Computed values

r2SCAN meta-GGA run on Sr2CdBr6 (R-3m, No. 166) finished: V/N = 35.6 Å³ per atom